DFT results

When the gas-phase dissociative electron attachment e⁻ + MoCl2(NMe2) → MoCl2⁻ + NMe2 is calculated with B2GP-PLYP-D3(BJ)//ωB97X-D3(BJ) (remark: not checked against measurements), the E_th (thermochemical, 0 K) is 1.19 eV.